{"compound": "SnMnCs2S4", "space_group": "Fddd, no. 70", "method": "r2SCAN+rVV10", "max. atomic-sphere spin moment ms [μB]": 4.19}
{"compound": "Cs3WCl8", "space_group": "Cmc21", "method": "r2SCAN+U+rVV10", "shortest W–Cl distance [Å]": 2.33, "shortest Cs–Cl distance [Å]": 3.15}
{"compound": "PtNi2Zr", "space_group": "Cmcm, no. 63", "method": "r2SCAN", "ε″ (interband, 0.5 eV)": 24, "ε″ (interband, 0.75 eV)": 26, "ε″ (interband, 1 eV)": 27, "ε″ (interband, 1.25 eV)": 41, "ε″ (interband, 1.5 eV)": 43, "ε″ (interband, 2 eV)": 33}
{"compound": "Ga5Ir4Co", "space_group": "P4/mmm, no. 123", "method": "r2SCAN", "electron occupation of the 3d subshell per cobalt atom": 8.0, "Co 3d-band center vs. EF (occupied states) [eV]": -2.04, "electron occupation of the 5d subshell per iridium atom": 8.1, "Ir 5d-band center vs. EF (occupied states) [eV]": -3.60, "electron occupation of the 4s subshell per gallium atom": 1.0, "Ga 4s-band center vs. EF (occupied states) [eV]": -8.53}
{"compound": "Zn5Pd4Sr2", "space_group": "Fmmm, no. 69", "method": "r2SCAN", "elastic modulus c11 [GPa]": 110, "elastic modulus c12 [GPa]": 51.4, "elastic modulus c13 [GPa]": 72.3, "elastic modulus c22 [GPa]": 92.8, "elastic modulus c23 [GPa]": 64.3, "elastic modulus c33 [GPa]": 134}
{"compound": "BiTlK2Cl6", "space_group": "R3, no. 146", "method": "r2SCAN+rVV10", "hole effective mass mh* in the (001) plane [m_e]": 0.62, "effective hole mass along the crystallographic c axis [m_e]": 0.72}
{"compound": "Al2Au2La", "space_group": "P4/nmm, no. 129", "method": "r2SCAN", "elastic modulus c11 [GPa]": 167, "elastic modulus c12 [GPa]": 54.2, "elastic modulus c13 [GPa]": 85.1, "elastic modulus c33 [GPa]": 148, "elastic modulus c44 [GPa]": 50.0, "elastic modulus c66 [GPa]": 31.8}
{"compound": "Fe8Zr3Ge", "space_group": "R3m, no. 160", "method": "r2SCAN", "electron occupation of the 4p subshell per germanium atom": 3.2, "Ge 4p-band center vs. EF (occupied states) [eV]": -3.58}